When the (001) surface of C49 HfSi2 [Cmcm] (3.6 Å film) is calculated with MACE-MPA-0 (machine-learned potential), the surface energy is 1.64 J/m².

When CuInSSe (010) [Cc, No. 9] (t_film = 4.0 Å) is calculated with revPBE+D3(BJ) (remark: doubtful: it includes the strain energy of another functional's geometry), the surface energy is 0.67 J/m².

We ran MACE-MPA-0 (machine-learned potential) on α-cesium fluorosulfinate (010) [Pnma, No. 62] (t_film = 6.3 Å) and found that its surface energy is 0.18 J/m².

We ran PET-OMat-S (machine-learned potential) on ScVC2 (10-10) [R-3m, No. 166] (t_film = 5.3 Å) and found that its surface energy is 2.57 J/m².

When CuAl7 (010) [Cmmm, No. 65] (t_film = 11.5 Å) is calculated with GGA-PBE, the surface energy is 0.96 J/m².

When MgZnO2 (11-20) [P3m1, No. 156] (t_film = 6.5 Å) is calculated with GGA-PBE (remark: doubtful: it includes the strain energy of another functional's geometry), the surface energy is 1.30 J/m².

We ran MS2 on a (0001) slab of quartz (silicon(IV) oxide) [P3221, No. 154] (t_film = 11.0 Å) (remark: doubtful: it includes the strain energy of another functional's geometry) and found that its surface energy is 2.46 J/m². Experiment gives SiO2 (quartz, P3121) a mean surface energy of 0.78 J/m² (powder).

When the (100) surface of Ru3Rh4 [C2/m] (13.4 Å film) is calculated with GGA-PBE, the surface energy is 2.63 J/m².

When costibite cobalt sulfoantimonide (010) (t_film = 9.6 Å) is calculated with GGA-PBEsol, the surface energy is 1.54 J/m².

We ran r²SCAN on TiNiAl2 (100) [I4/mmm, No. 139] (t_film = 4.3 Å) (remark: doubtful: it includes the strain energy of another functional's geometry) and found that its surface energy is 1.59 J/m².

We ran LDA on W3Ge2Si4 (010) [Fmm2, No. 42] (t_film = 13.8 Å) (remark: doubtful: it includes the strain energy of another functional's geometry) and found that its surface energy is 2.27 J/m².

When CuAl3 (111) [Pm-3m, No. 221] (t_film = 4.5 Å) is calculated with PET-OMAD-S (machine-learned potential), the surface energy is 0.87 J/m².

We ran GGA-PBEsol on hexagonal diplatinum silicide (10-10) (t_film = 22.5 Å) and found that its surface energy is 1.74 J/m².

We ran GGA-PBE on PdAu (11-20) [R-3m, No. 166] (t_film = 10.1 Å) and found that its surface energy is 1.28 J/m².

We ran revTPSS on w-boron nitride (10-10) [P63mc, No. 186] (t_film = 8.9 Å) (remark: doubtful: it includes the strain energy of another functional's geometry) and found that its surface energy is 2.05 J/m².

We ran PBE+D3 on In2GaPAs2 (010) [Imm2, No. 44] (t_film = 4.2 Å) (remark: doubtful: it includes the strain energy of another functional's geometry) and found that its surface energy is 0.62 J/m².

When t-tellurium (10-11) (t_film = 8.4 Å) is calculated with GGA-PBEsol, the surface energy is 0.36 J/m².

We ran r²SCAN on TiAl2 (001) [Cmcm, No. 63] (t_film = 5.6 Å) (remark: doubtful: it includes the strain energy of another functional's geometry) and found that its surface energy is 1.82 J/m².

We ran GGA-PBE on In5P2As3 (11-20) [R3m, No. 160] (t_film = 6.5 Å) and found that its surface energy is 0.52 J/m².

When FeCoPd2 (110) [Pmmm, No. 47] (t_film = 6.6 Å) is calculated with PW91 (remark: doubtful: it includes the strain energy of another functional's geometry), the surface energy is 1.73 J/m².

When the (11-20) surface of GaAlO3 [R3c] (7.3 Å film) is calculated with PET-OMAD-S (machine-learned potential), the surface energy is 1.72 J/m².

When the (100) surface of Pb2SnTiO6 [I4/m] (8.5 Å film) is calculated with GGA-PBEsol (remark: doubtful: it includes the strain energy of another functional's geometry), the surface energy is 1.11 J/m².

When Ti3NbAl2C2 (11-20) [P3m1, No. 156] (t_film = 6.1 Å) is calculated with r²SCAN (remark: doubtful: it includes the strain energy of another functional's geometry), the surface energy is 2.57 J/m².

When C49-titanium disilicide (001) (t_film = 5.3 Å) is calculated with GGA-PBEsol, the surface energy is 1.96 J/m².